{"compound": "a-SiO2 slab with 4.1 surface OH per nm²", "system": "reaction O-H* + Ru(cymene)(chd) → O-Ru(chd)(cymene·H)* (Ru(cymene)(chd) = (1,3-cyclohexadiene)(p-cymene)ruthenium) at a full inhibitor layer of (dimethylamino)trimethylsilane (bound by SiMe3(NMe2) + H* → SiC3H9* + C2H7N; 2.8 per nm²), 10 Pa gas pressure, 1.45 nm² cell", "method": "transition-state theory on ωB97M-V//r2SCAN+rVV10", "remark": "not checked against measurements; from a constrained structure, not a true saddle; includes a rearrangement of the surface; one patch of a glass that a learned potential made; the final products' energy is unknown; the slab has a lower form; with estimated vibrations", "log10 of the net rate per site in s⁻¹, ignoring competing reactions (150 °C)": -51.2, "log10 of the net rate per site in s⁻¹, ignoring competing reactions (250 °C)": -41.9, "log10 of the net rate per site in s⁻¹, ignoring competing reactions (350 °C)": -35.6}